First-principles data

Formula	Space group	observed	Method	Remark	Result
MgNa2SiS4	#7	-	HSE06	-	calculated min. direct gap 4.73 eV
beta-ThAs2	-	-	r2SCAN	-	volumetric mass density 8.73 g/cm³; ΔE vs. competing phases 15 meV atom⁻¹; atomization energy per atom 5.10 eV per atom; DOS at E_F 0.30 per eV per atom
Co2NiLi6O6F3	#12	-	r2SCAN+U	-	volumetric mass density 4.26 g/cm³; ΔE vs. competing phases 8 meV atom⁻¹
CaAgSb	P63mc	-	r2SCAN	-	heat of formation -0.8 eV per atom
cubic Ca3PCl3	-	-	a calculation of masses (PBEsol's bands fitted to HSE06's, without spin-orbit coupling)	-	assured electron density-of-states effective mass (HSE06) 1.26 mₑ
NaSH	R3m	-	r2SCAN+rVV10	-	conduction-band effective mass 0.55 mₑ
Rh2LiP2	#139	-	r2SCAN	-	volumetric mass density 6.24 g/cm³; ΔE vs. competing phases 30 meV atom⁻¹; atomization energy per atom 4.66 eV per atom; DOS at E_F 0.56 per eV per atom
Ti7Hf3Sc2N12	#65	-	r2SCAN	-	lowest plasma energy ħω_p over all polarisations 4.82 eV; solar absorptance α_s (flat surface) 27 %; plasmonic quality factor −ε_1/ε_2 at 633 nm 3.01; R at 633 nm 82 %; polarization-dependent reflectance difference (633 nm) 9 points; ratio of the two largest principal plasma energies (smaller/larger) 0.71
Tl4Cd5Cs	#164	-	r2SCAN	-	total magnetic moment per atom 0.0 Bohr magnetons per atom
Li2AgBr3	P-3m1	-	PBEsol, quasi-harmonic to first order	-	PBEsol coefficient of linear thermal expansion (CLTE) at 300 K, averaged over the three axes 42.4 ×10⁻⁶ K⁻¹; average Grüneisen parameter at 300 K (PBEsol) 2.15; α_V B_T (300 K, PBEsol) 4.03 MPa/K
PbTlSc6C2	#225	-	r2SCAN	-	total magnetic moment per atom 0.0 Bohr magnetons per atom
HgAu2P2	#63	-	r2SCAN+rVV10	-	total magnetic moment per atom 0.0 Bohr magnetons per atom
MgHf2N3	P-3m1	-	PBEsol	-	volume per atom 11 Å3/atom
Al4Ca3Si2	#164	-	PBE	-	volume per atom 22 Å3/atom
NaI2O4F3	#12	-	HSE06	-	heat of formation -1.0 eV per atom
cubic carnegieite AlNaSiO4	-	-	r2SCAN+rVV10	without LO-TO splitting	highest Γ-point phonon frequency 1131 cm^-1
ThTeS	#62	-	r2SCAN+rVV10	-	total magnetic moment per atom 0.0 Bohr magnetons per atom
Li2Zn3Mo4N8	R-3m	-	PBEsol	-	total magnetic moment per atom 0.0 Bohr magnetons per atom
Lu2Te3	#70	-	HSE06	-	calculated bandgap 1.1 eV
RaHCl	#129	-	LDA	-	volumetric mass density 6.22 g/cm³
Hg2Cu	#123	-	r2SCAN+rVV10	-	solar absorptance α_s (flat surface) 22 %; plasmonic quality factor −ε_1/ε_2 at 633 nm 0.91; R at 633 nm 72 %
K2Na3C2N7	#1	-	r2SCAN	-	heat of formation -0.4 eV per atom
BaHgO2	P21212	-	PBEsol	-	volumetric mass density 7.64 g/cm³
Cs2O	P-31m	Cs2O (R-3m): band gap = 2.0 eV (approximate)	HSE06	-	calculated bandgap 1.5 eV